Calculated properties

A freestanding sheet of ordered PtS₀.₅Se₁.₅ in Cm (number of layers: 1) was studied in r2SCAN+D3(BJ) (remark: doubtful), where its ionization energy equals 6.15 eV.
Ag₂CaBa₂S₄ (010) in C2/m (6.1 Å thick film) was studied in r2SCAN meta-GGA, where its ionization energy equals 3.28 eV.
Tl₂PdBr₂Cl₄ (100) in I4/mmm (6.9 Å thick film) was studied in vdW-DF-C09, where its ionization energy equals 6.94 eV.
Cu₂TlCsCl₄ (100) in I222 (11.1 Å thick film) was studied in HSE06 hybrid DFT, where its ionization energy equals 6.71 eV.
Within DFT (PBEsol), the (001) surface of GdRuO4 in P21/c (7.2 Å film) (remark: not the ground state; doubtful) is found to have an ionization energy of 4.69 eV.
Within r2SCAN+D3(BJ), a sheet of AuPS2 in Pm (3 layers) (remark: doubtful) is found to have an ionization energy of 4.73 eV.
Va_Mn⁰ in a sheet of MnCa₂I₆ (periodic cell with 36 atoms) was studied in HISS, where its ionization energy equals 7.34 eV.
Within HSE12s, the (112̄0) surface of potassium lanthanum sulfide (KLaS₂) in R3̄m (8.5 Å thick film) is found to have an ionization energy of 5.10 eV.
The (110) surface of MgCdTe2 in Pmc21 (11.9 Å film) was studied in HSE06 hybrid DFT, where its ionization energy equals 6.07 eV.
MgRb₂HF₃ (100) in Immm (4.0 Å thick film) was studied in DFT-LDA, where its ionization energy equals 4.60 eV.
Within N12-SX, ordered In₀.₂₅Al₀.₇₅P₀.₅As₀.₅ (010) in Cm (4.0 Å thick film) is found to have an ionization energy of 6.08 eV.
The (001) surface of barium tellurate (BaTeO₄) in P2₁/c (20.3 Å thick film) was studied in sX-LDA, where its ionization energy equals 6.72 eV.
Within HSE06 hybrid DFT, BiAuBaSe₃ (010) in P2₁/m (6.4 Å thick film) (remark: doubtful: the cells may differ in a second way, such as a distortion that only some of them made, so their differences needn't come from the stated change) is found to have an ionization energy of 4.69 eV.
Within HSE06 hybrid DFT, the (11-20) surface of CsAuF6 in R-3m (12.1 Å film) is found to have an ionization energy of 10.36 eV.
A sheet of InS was studied in DFT-LDA, where its ionization energy equals 6.53 eV.
NiHfGe (010) in Pnma (3.8 Å thick film) was studied in HSE06 hybrid DFT, where its ionization energy equals 4.49 eV.
SnInI₃ (0001) in R3̄ (7.8 Å thick film) was studied in DFT (PBEsol), where its ionization energy equals 4.69 eV.
MgCaSrAsSb (100) in Cmc2₁ (9.0 Å thick film) was studied in DFT-LDA, where its ionization energy equals 3.92 eV.
Within DFT (PBEsol), TiCuTlTe₃ (010) in P2₁/m (7.8 Å thick film) is found to have an ionization energy of 4.92 eV.
The (100) surface of SrSnS2 in Pmn21 (4.1 Å film) was studied in r2SCAN meta-GGA, where its ionization energy equals 4.61 eV.
Within optPBE-vdW, In₂ZnAg₂S₅ (010) in Cm (4.0 Å thick film) is found to have an ionization energy of 5.66 eV.
A (110) thin film of ScRbO₂ (~10 Å thick, indexed on the ordered crystal's axes) was studied in DFT-LDA, where its ionization energy equals 4.57 eV.
A freestanding sheet of zinc tetracyanoborate (ZnB₂C₈N₈) in P3̄m1 (2-layer-thick film) was studied in rev-vdW-DF2, where its ionization energy equals 9.87 eV.
CoRaN₃ (010) in C2/m (4.5 Å thick film) was studied in HISS, where its ionization energy equals 2.71 eV.
The (11-20) surface of RbLaSe2 in R-3m (17.6 Å film) was studied in N12, where its ionization energy equals 3.96 eV.
GaIn₂P₂As (100) in I4̄m2 (8.2 Å thick film) was studied in TPSS, where its ionization energy equals 5.00 eV.
Within r2SCAN meta-GGA, perovskite zinc metagermanate (100) in Pnma (7.6 Å thick film) is found to have an ionization energy of 6.90 eV.
ordered In₀.₂Al₀.₈As₀.₆Sb₀.₄ (100) in Imm2 (8.4 Å thick film) was studied in mTASK, where its ionization energy equals 5.08 eV.
Within rVV10, a freestanding sheet of UO₂Br in Cmcm (number of layers: 1) is found to have an ionization energy of 5.78 eV.
Within DFT (PBEsol), a freestanding sheet of zirconium trisulfide (ZrS₃) is found to have an ionization energy of 5.93 eV.
Within HSE06 hybrid DFT, HgTl₂SiSe₄ (100) in I4̄2m (11.9 Å thick film) is found to have an ionization energy of 5.79 eV.
The (11-20) surface of MgBeZn2Te4 in P3m1 (4.2 Å film) was studied in DFT (PBEsol), where its ionization energy equals 5.83 eV.